## gaseous Sb(tBu)3
PBE0-D3(BJ) results
Sb-C bond distance, center to ligand: 2.224 Å
IAO net atomic charge on the central antimony atom: 0.57 e
Q_Bader of the central Sb: 0.94 e

## tetragonal (P42/nmc) HfO2 co-doped with Al on 3.12% and Gd on 3.12% of the cation sites, with compensating vacancies on 1.56% of the O sites, no applied stress, one SQS realization with cell contents Hf30AlGdO63
r2SCAN+rVV10 results
remark: the tetragonal cell is distorted, and is tetragonal only on average
effective coordination number of Al: 4.0
mean bond distance of Al to its bonded neighbours: 1.773 Å
effective coordination number of Hf: 6.6
mean bond distance of Hf to its bonded neighbours: 2.130 Å
effective coordination number of Gd: 7.5
mean bond distance of Gd to its bonded neighbours: 2.339 Å

## N on O's site in amorphous InGaZnO4 of low density (5.53 g/cm³), at an O site originally bonded to Zn at 1.98 Å, In at 2.15 Å, In at 2.40 Å, In at 2.40 Å, Fermi level at the conduction band minimum, against ½N2 and ½O2
DD-PBE0 results
remark: a learned potential made the glass; not checked against measurements, and a related check on crystals missed; one site in one model
defect formation energy, q = +1: 5.09 eV
defect formation energy, q = -1: 3.54 eV

## reaction of H2O2 with SiH2(GeH3)2 in water to give H2O and SiH2(GeH3)(OGeH3), 1 M undissociated species in pure water, implicit solvent only
LC-ωPBE-D3(BJ)/SMD//B3LYP-D4 results
remark: checked against only a few measurements
reaction Gibbs energy Δ_rG at 25 °C: -411.7 kJ mol⁻¹

## LiF(100), reaction Li(CH3)* → Li vacancy + Li(CH3)(g) at a top Li atom (originally bonded to 5 F), 1.18 nm² cell
ωB97M-V//r2SCAN+rVV10 results
remark: not checked against measurements
desorption energy (E_des) of the etch product: 3.08 eV

## α-quartz SiO2 (P3221), interstitial B, charge +3, atom: Si with 4 O at 1.56 to 1.74 Å, 2.4 Å from the defect
PBEsol ΔSCF on r2SCAN geometries results
remark: such values missed their lab check; the frozen core may make Si's shifts 10 to 20% too large
Si 2p binding energy shift with respect to the pristine bulk: 3.98 eV

## ZrN (Fm-3m, no. 225), silver diffusion by exchange with a vacancy, Zr-site species + V_Zr pair, chemical-potential range cut off by elemental precipitation or spontaneous vacancies, stability against other compounds not imposed
PBEsol on r2SCAN geometries results
remark: the same calculation in r2SCAN missed its lab check; diffusion in real samples may be far faster
activation energy for diffusion including vacancy formation in the zirconium-rich limit: 6.35 eV
activation energy for diffusion including vacancy formation in the nitrogen-rich limit: 3.38 eV

## amorphous gallium zinc oxide with an atomic Ga:Zn ratio of 5:1, O atom (bonded to 2 Ga and 1 Zn; to 3 Ga and 1 Zn without the defect; 2.02 Å from the defect) at interstitial H (charge -1; as a hydroxyl; nearest metals Ga at 2.4 Å, Ga at 2.6 Å, Ga at 2.6 Å, Ga at 2.8 Å and Zn at 2.8 Å)
HSE06 on r2SCAN geometries results
remark: such values missed their lab check; a learned potential made the glass; it may ionize in a larger cell; metals trap two of the electrons, and in HSE06 such forms are almost never as stable as charge +1; includes a lasting rearrangement of the glass
nuclear quadrupole coupling constant C_Q of ¹⁷O: 3.70 MHz

## diamond cubic Si (Fd-3m), Pd on Si's site, charge -1, spin 1/2, about C1 symmetry, nucleus: Si with 4 Si at 2.35 to 2.38 Å, 3.67 Å from the atom with the most spin, mean of 2 alike
DD-PBE0 on HSE06 geometries results
remark: not the lowest state that a search found; the ground state is unsure; rough, as it's sensitive to the k-mesh; the isotropic part lacks core polarization
isotropic hyperfine constant a(²⁹Si): -19.6 MHz
²⁹Si dipolar hyperfine coupling T (A∥ = a_iso + 2T): -2.35 MHz

## the gas-phase dissociative electron attachment e⁻ + WOCl4(PMe3) → WCl4(PMe3)⁻ + O
PBE0-D3(BJ)//ωB97X-D3(BJ) results
remark: not checked against measurements
minimum energy thermochemically required for the reaction at 0 K: 3.36 eV

## wurtzite GaN with Sc on 41.7% of the cation sites, stress-free, one quasi-random Ga28Sc20N48 cell, lowest unconstrained path found for polarization reversal in 48 formula units
HSE06 on r2SCAN+rVV10 geometries results
remark: not checked against measurements
ferroelectric switching energy barrier: 71.9 meV per formula unit

## RhSi (Pnma, no. 62), (101)-oriented surface, outer planes as cut: Rh2/Si/Si/Si at depths of 0.0/0.2/0.7/1.8 Å, axes: 5.6 × 3.1 × 6.4 Å
RPBE//rev-vdW-DF2 results
remark: not checked against measurements
surface energy γ: 1.80 J/m2

## rhombohedral YOF, Zr_Y
DD-RSH-CAM results
remark: less sure for a partly filled d or f shell; a charge may not be stable; the carriers may be the host's own; the host's gap may be too wide; this method missed its lab check
(1−/2−) defect level above the top of the valence band: 7.67 eV
(1−/2−) defect level below the bottom of the conduction band: 0.86 eV
(2−/3−) defect level above the top of the valence band: 7.88 eV
(2−/3−) defect level below the bottom of the conduction band: 0.64 eV

## gaseous RuI⁺, quintet, cation of: ruthenium monoiodide
ωB97X-D3(BJ) results
zero-point energy correction: 0.018 eV
vibrational wavenumber in the harmonic approximation: 288 cm-1

## amorphous gallium zinc oxide with an atomic Ga:Zn ratio of 1:1, O atom (bonded to 2 Ga and 2 Zn at 1.86 to 2.22 Å), pristine, quenched model 2
r2SCAN with semicore states results
remark: such values missed their lab check; a learned potential made the glass
nuclear quadrupole coupling constant C_Q of ¹⁷O: -3.40 MHz

## GaN, Ga_N, spin-polarized, total moment 1 μB at charge state -1 and 0 μB at charge state -2
DD-r2SCAN results
remark: such values missed their lab check
vertical photoionization energy for electron emission from charge state -2: 0.81 eV
vertical transition energy for radiative hole capture, initial charge state -2: 2.88 eV

## the reaction cyclo[C(CH3)(NCH3)N(CH3)Si]* → SiC(CH3)(NCH3)2* on Ir(111)
harmonic transition-state theory on optB88-vdW//rev-vdW-DF2 results
remark: the same calculation in rev-vdW-DF2 missed its lab check on barriers; only an estimate, as no saddle converged; further bonds break past the saddle
log10 of the rate constant of the forward reaction in s⁻¹ at 200 °C: -10.6
log10 of the rate constant of the forward reaction in s⁻¹ at 300 °C: -6.4
log10 of the rate constant of the forward reaction in s⁻¹ at 400 °C: -3.5

## amorphous indium gallium oxide with an atomic In:Ga ratio of 1:2, O atom (bonded to 1 In and 2 Ga; to 2 In and 1 Ga without the defect; 2.06 Å from the defect) at an O vacancy (charge 0; the missing O was bonded to 2 In and 2 Ga; nearest metals Ga at 1.8 Å, In at 1.8 Å, Ga at 2.2 Å, In at 2.8 Å and Ga at 3.5 Å)
r2SCAN results
remark: not checked against measurements; a learned potential made the glass; includes a lasting rearrangement of the glass; with the core hole its sign may differ
O 1s binding energy shift in the initial-state approximation, relative to the O mean in the pristine film: 0.07 eV
initial-state O 1s core-level shift (CLS) from the same atom's binding energy in the pristine structure: 0.41 eV

## reaction ZrCl3(g) + e⁻ → ZrCl2⁺(g) + Cl⁻(g) + e⁻
CCSD(T)//ωB97X-D3(BJ) results
remark: not checked against measurements
minimum energy thermochemically required for the reaction at 0 K: 9.02 eV

## bare Ru(0001) slab, Br atom (bonded to 3 Ru of the surface; one of 2 alike) of reacted Br2 (split into 2 × Br (on Ru)), adsorbate coverage of 0.99 per nm²
PBEsol ΔSCF on r2SCAN+rVV10 geometries results
remark: other products may be lower
bromine 3d5/2 electron binding energy below the Fermi level after calibration against a single experimental peak: 69.39 eV

## O3 adsorbed on 4H-SiC(0001) with monolayer OH termination of the top Si atoms, 1.02 intact molecules per nm²
r2SCAN+rVV10 results
remark: not checked against measurements; the gap nearly closes, so it's sensitive to the cell and method; an idealized termination
adsorption energy, negative when adsorption is favourable: -0.27 eV

## gas-phase silyl group transfer between MoF5 and Si2H6 producing Mo(SiH3)F4 and SiH3F
transition-state theory with Eckart tunneling on PW6B95-D3(BJ)//ωB97X-D3(BJ) results
remark: not checked against measurements; part of the path wasn't followed, so the barrier may be higher
log₁₀ of the rate coefficient in cm³ molecule⁻¹ s⁻¹ at 100 °C in the high-pressure limit: -17.7
log₁₀ of the rate coefficient in cm³ molecule⁻¹ s⁻¹ at 200 °C in the high-pressure limit: -17.1
log₁₀ of the rate coefficient in cm³ molecule⁻¹ s⁻¹ at 300 °C in the high-pressure limit: -16.8
log₁₀ of the rate coefficient in cm³ molecule⁻¹ s⁻¹ at 400 °C in the high-pressure limit: -16.5

## gas-phase reaction TiCl3(NHMe) → TiCl3 + NHMe
a collision-limit estimate on ωB97M(2)//PBE0-D3(BJ) results
remark: not checked against measurements
upper bound on log10(k∞/s⁻¹) at 200 °C: -17.2
upper bound on log10(k∞/s⁻¹) at 300 °C: -10.9
upper bound on log10(k∞/s⁻¹) at 400 °C: -6.6

## CuAu-ordered GaAlAs2 (P-4m2), interstitial Ag, an ordered alloy
DD-RSH-CAM results
remark: a lower state may be missing; the guest may have taken a host atom's site; this method missed its lab check
lowest value of q among the stable charge states: -1 e